{"compound": "Sr3Pd7Ag2", "space_group": "R-3m", "method": "r2SCAN meta-GGA", "ΔHf [eV atom⁻¹]": -0.54}
{"compound": "Sr2CuZrSe5", "space_group": "Cmc21", "method": "r2SCAN+rVV10", "ΔHf [eV atom⁻¹]": -1.60}
{"compound": "BiCmO2Cl2", "space_group": "P4mm", "method": "r2SCAN meta-GGA", "ΔHf [eV atom⁻¹]": -2.34}
{"compound": "C5H8N2", "space_group": "P21/c", "method": "r2SCAN+rVV10", "ΔHf [eV atom⁻¹]": -0.09}
{"compound": "double perovskite Ca2AlTaO6", "method": "r2SCAN meta-GGA", "ΔHf [eV atom⁻¹]": -3.37}
{"compound": "Mg3ZrAu2", "space_group": "Pmc21", "method": "r2SCAN meta-GGA", "ΔHf [eV atom⁻¹]": -0.47}
{"compound": "NaSr2AcTe4", "space_group": "P2/m", "method": "r2SCAN+rVV10", "ΔHf [eV atom⁻¹]": -1.83}
{"compound": "CdFeSnO4", "space_group": "Imma", "method": "r2SCAN+U", "ΔHf [eV atom⁻¹]": -1.66}
{"compound": "CsPu2O8", "space_group": "P1", "method": "r2SCAN meta-GGA", "ΔHf [eV atom⁻¹]": -2.11}
{"compound": "CsKB8O12F2", "space_group": "P321", "method": "r2SCAN meta-GGA", "ΔHf [eV atom⁻¹]": -2.68}
{"compound": "LiFe6Ge5", "space_group": "R-3m", "method": "r2SCAN meta-GGA", "ΔHf [eV atom⁻¹]": -0.10}
{"compound": "Cr3Pd12Ag", "space_group": "P4/mmm", "method": "r2SCAN meta-GGA", "ΔHf [eV atom⁻¹]": -0.13}
{"compound": "Mg3Ag4Zn2In2", "space_group": "P-3m1", "method": "r2SCAN meta-GGA", "ΔHf [eV atom⁻¹]": -0.10}
{"compound": "Cu10Zn2Sb4S13", "space_group": "I-42m", "method": "r2SCAN meta-GGA", "ΔHf [eV atom⁻¹]": -0.35}
{"compound": "Cs2Pu2Cl7", "space_group": "Cmmm", "method": "r2SCAN+U", "ΔHf [eV atom⁻¹]": -2.37}
{"compound": "BaNbO(IO3)5", "space_group": "Cc", "method": "r2SCAN meta-GGA", "ΔHf [eV atom⁻¹]": -0.99}